First-principles data

When the reaction NH2NH* → NHNH* + H* on Ru(10-11) is calculated with rev-vdW-DF2 (remark: not checked against measurements), the energy change of the surface reaction, each species adsorbed on its own is -0.69 eV.